First-principles data

crystal, symmetry, case, method, result
CrB-type tantalum monoboride, -, -, DFT (PBEsol), mean density of states in a window of roughly ±0.2 eV centred on E_F 0.210 states/eV per atom; mean Fermi velocity ⟨v_F⟩ 6.586 10⁵ m/s
Cr3Bi2, R-3m, -, OFR2, mean density of states in a window of roughly ±0.2 eV centred on E_F 0.656 states/eV per atom
Ga1 Ge1 Ti4, P4/mmm, on the lattice of V4GaGe, HISS+SOC, mean density of states in a window of roughly ±0.2 eV centred on E_F 0.272 states/eV per atom
In1 Mn2 P2, Cmmm, on the lattice of Mn2InB2, DFT (PBEsol), mean density of states in a window of roughly ±0.2 eV centred on E_F 0.530 states/eV per atom
La1 Pt1 Zn1, P-6m2, -, DFT (r2SCAN), mean density of states in a window of roughly ±0.2 eV centred on E_F 0.623 states/eV per atom; mean Fermi velocity ⟨v_F⟩ 4.909 10⁵ m/s
Cu1 Sc1 Sn1, P6_3mc, -, hybrid DFT (HSE06), mean density of states in a window of roughly ±0.2 eV centred on E_F 0.133 states/eV per atom
B3 Os2, P6_3/mmc, -, SCAN+rVV10, mean density of states in a window of roughly ±0.2 eV centred on E_F 0.146 states/eV per atom
Ti2 V1, P-3m1, -, DFT-LDA, mean density of states in a window of roughly ±0.2 eV centred on E_F 1.793 states/eV per atom; mean Fermi velocity ⟨v_F⟩ 2.358 10⁵ m/s
Al1 La2 Rh3, R-3m, -, AM05, mean density of states in a window of roughly ±0.2 eV centred on E_F 0.393 states/eV per atom
Ag1 Mg2 Pd1, P4/mmm, -, PBEsol+SOC, mean density of states in a window of roughly ±0.2 eV centred on E_F 0.347 states/eV per atom
Co1 Ga1 Ir1 Sc1, F-43m, -, WC, mean density of states in a window of roughly ±0.2 eV centred on E_F 0.264 states/eV per atom; mean Fermi velocity ⟨v_F⟩ 3.184 10⁵ m/s
Fe1 Mo1 Ti1, Imma, -, DFT (PBEsol), mean density of states in a window of roughly ±0.2 eV centred on E_F 1.048 states/eV per atom; modulus of rigidity (Hill average) 67.62 GPa; isotropic Young's modulus in the Voigt–Reuss–Hill (VRH) scheme 183.9 GPa; polycrystalline Poisson's ratio ν (Hill average) 0.360; longitudinal wave speed c_L in a polycrystal 6.283 km/s; transverse sound velocity v_t of the polycrystalline aggregate 2.938 km/s
As2 Ca1 La1 Pd2, P-3m1, "+3.6% uniaxial strain along [11-20], other dimensions held", DFT-LDA, mean density of states in a window of roughly ±0.2 eV centred on E_F 0.403 states/eV per atom
N2 Ta1 Ti1, Pmn2_1, -, rMS-RPBEl, mean density of states in a window of roughly ±0.2 eV centred on E_F 0.503 states/eV per atom
In2 Ni1 Rh1, Fm-3m, -, DFT (r2SCAN), mean density of states in a window of roughly ±0.2 eV centred on E_F 0.615 states/eV per atom; mean Fermi velocity ⟨v_F⟩ 5.553 10⁵ m/s; directionally averaged bare plasma frequency 6.217 eV; (ρλ)_avg over directions 8.480 10⁻¹⁶ Ω m²
Ni5 Sb1 Te2, I4/mmm, -, DFT-LDA, mean density of states in a window of roughly ±0.2 eV centred on E_F 0.745 states/eV per atom
Cu1 Pt3, P6_3/mmc, -, hybrid DFT (HSE06), mean density of states in a window of roughly ±0.2 eV centred on E_F 0.553 states/eV per atom
Hf4ZnC2S, P-6m2, -, MS-PBEl, mean density of states in a window of roughly ±0.2 eV centred on E_F 0.480 states/eV per atom
Hg1 Pb3 Te4, P4/mmm, -, DFT (PBEsol), mean density of states in a window of roughly ±0.2 eV centred on E_F 0.389 states/eV per atom; modulus of rigidity (Hill average) 18.21 GPa; isotropic Young's modulus in the Voigt–Reuss–Hill (VRH) scheme 48.23 GPa; C11 69.93 GPa; C12 47.56 GPa; C13 21.72 GPa
Au1 Cd5, P-62m, on the lattice of AuAg5, SCAN, mean density of states in a window of roughly ±0.2 eV centred on E_F 0.232 states/eV per atom
Au2 Bi1 Ge2 Sb1, Pm, -1% uniaxial strain along [001], WC, mean density of states in a window of roughly ±0.2 eV centred on E_F 0.448 states/eV per atom
rock salt indium phosphide, -, -, GAM, mean density of states in a window of roughly ±0.2 eV centred on E_F 0.583 states/eV per atom; mean Fermi velocity ⟨v_F⟩ 6.028 10⁵ m/s; directionally averaged bare plasma frequency 5.697 eV; (ρλ)_avg over directions 10.96 10⁻¹⁶ Ω m²
Cu2 In1 W1, P4/mmm, -, DFT-LDA, mean density of states in a window of roughly ±0.2 eV centred on E_F 0.323 states/eV per atom; mean Fermi velocity ⟨v_F⟩ 6.266 10⁵ m/s
Mn2B, I4/mcm, -, MS0, mean density of states in a window of roughly ±0.2 eV centred on E_F 0.780 states/eV per atom